When the etch step (*O)2(*SiH)SiH + HCl(g) → (*O)2SiHCl + *SiH2 (HCl breaking the Si-Si dimer bond; O inserted in two of its back bonds) on Si(100)-(2×1), with one H on each dimer atom (1.18 nm² cell) is calculated with transition-state theory on rev-vdW-DF2//r²SCAN+rVV10 (remark: r2SCAN+rVV10 missed its lab check on barriers), the log10 of the pseudo-first-order rate constant in s⁻¹ per free site, from the gas at 1 Torr and 25 °C is -13.7, the log10 of the pseudo-first-order rate constant in s⁻¹ per free site, from the gas at 1 Torr and 250 °C is -6.5, the log10 of the pseudo-first-order rate constant in s⁻¹ per free site, from the gas at 1 Torr and 600 °C is -2.6 and the log10 of the rate constant (s⁻¹) from the adsorbed state at 25 °C is -6.5.
We ran transition-state theory on r²SCAN+rVV10 on the etch step (*O)3SiH + HF(g) → (*O)2SiHF + *OH (HF breaking the Si-O back bond) on α-cristobalite SiO2(101) with 4.9 Si-H per nm² (lateral cell size: 1.63 nm²) (remark: this method missed its lab check on barriers) and found that its common logarithm of the rate in s⁻¹ per empty site for crossing the barrier from the gas at 1 Torr and 25 °C is -11.0, its common logarithm of the rate in s⁻¹ per empty site for crossing the barrier from the gas at 1 Torr and 250 °C is -5.2, its common logarithm of the rate in s⁻¹ per empty site for crossing the barrier from the gas at 1 Torr and 600 °C is -2.0, its log10 of the rate constant in s⁻¹ for reaction from the adsorbed state at 25 °C is -6.7, its log10 of the rate constant in s⁻¹ for reaction from the adsorbed state at 250 °C is 1.2 and its log10 of the rate constant in s⁻¹ for reaction from the adsorbed state at 600 °C is 5.4.